| formula | symmetry | case | functional | remark | result |
|---|---|---|---|---|---|
| Ba3Sr3Ir3Al2Ga | Cm | - | PBEsol | - | computed energy band gap 0.00 eV |
| Pt2TiZrSi2 | No. 160 | - | SevenNet-0+D3(BJ) (machine-learned potential) | without LO-TO splitting | highest-frequency Γ mode without LO–TO splitting 301 cm^-1 |
| perovskite ZnKF3 | No. 221 | +1.2% isotropic strain within the (110) plane | r2SCAN | - | electron effective mass m* 0.46 m₀ |
| CuCo | No. 129 | under 10 GPa pressure | r2SCAN | - | total magnetic moment per atom 0.87 μB/atom |
| Bi2RuAlO6 | R-3m | on the lattice of Bi2RuFeO6 | r2SCAN | - | total magnetic moment per atom 0.10 μB/atom |
| Co6VGe6 | No. 191 | - | r2SCAN+rVV10 | - | density of electronic states g(E) within roughly 0.4 eV on either side of the Fermi level 0.664 states/eV per atom; spin polarisation near the Fermi level -41.96 %; largest local spin magnetic moment μ_spin 2.167 μ_B |
| PdWTe3Se | No. 156 | - | PET-OMAD-S (machine-learned potential) | - | softest optical mode frequency at q = 0 (negative if unstable) 29.19 cm^-1 |
| RhAsS | Pmn21 | - | r2SCAN | - | shear modulus (VRH average) 87.93 GPa; modulus of elasticity (Hill average) 220.8 GPa; Poisson's ratio (Voigt–Reuss–Hill average) 0.255; aggregate compressional wave velocity VP 6.226 km s⁻¹; S-wave velocity of the polycrystalline material 3.568 km s⁻¹ |
| Hf3Zr2N5 | C2/m | - | r2SCAN | - | volume 11.7 Å3/atom |
| Ce2Li2O2TeS | Imma | - | PBEsol | - | volume 18.0 Å3/atom |
| Al2Ti5C3 MAX phase | - | - | r2SCAN | doubtful | density of electronic states g(E) within roughly 0.2 eV on either side of the Fermi level 0.293 states/eV per atom |
| Cu5Ag | No. 189 | - | PET-MAD-S 1.6 (machine-learned potential) | - | ΔHf 0.08 eV per atom |
| C5H4F2OS2 | No. 15 | +1.5% isotropic strain within the (100) plane | HSE06+D3 | - | computed energy band gap 4.53 eV |
| Mn2SnF6 | No. 162 | - | PBEsol | doubtful | direction-averaged hole mass mh (harmonic mean) 3.070 m₀ |
| Mo5Rh3Ni2 | Cm | at 10 GPa | r2SCAN | - | volume 13.5 Å3/atom |
| VPb | P213 | - | r2SCAN+SOC | - | ΔHf 0.50 eV per atom |
| CdCu2GeSeS3 | No. 8 | Cm atomic arrangement with 50% mixed pairs | MACE-MPA-0 (machine-learned potential) | - | E − E(Cm order, 67% unlike pairs) 18.18 meV/atom |
| Ni4Nb | No. 166 | - | PET-OMat-S (machine-learned potential) | - | compression modulus 176 GPa |
| Y6As2SbBi3 | No. 12 | -3% strain applied along the [100] axis | r2SCAN | - | density of electronic states g(E) within roughly 0.4 eV on either side of the Fermi level 0.126 states/eV per atom; strain energy 11.65 meV/atom; uniaxial stress (tension positive) -4.403 GPa |
| HgCd2SSe2 | No. 36 | - | Stillinger-Weber (force field) | - | softest optical mode frequency at q = 0 (negative if unstable) 64.88 cm^-1 |
| CoTi3Hf3Sb2 | No. 189 | with the lattice vectors of Hf3Zr3CoSb2 | PET-OMat-S (machine-learned potential) | - | shear modulus (VRH average) 43.15 GPa; modulus of elasticity (Hill average) 109.8 GPa; elastic stiffness coefficient c11 152.0 GPa; elastic stiffness coefficient c12 62.16 GPa; elastic stiffness coefficient c13 53.07 GPa; elastic stiffness coefficient c33 100.3 GPa |
| ZnCd7SeTe7 | No. 160 | +2% isotropic strain within the (0001) plane | LDA | - | computed energy band gap 0.31 eV |
| B3AlNP3 | No. 38 | - | MN12-SX | - | computed energy band gap 1.11 eV |
| chalcopyrite SnCdAs2 | - | -1% strain applied along the [100] axis | optPBE-vdW | - | strain energy 0.373 meV/atom; uniaxial stress (tension positive) -0.362 GPa |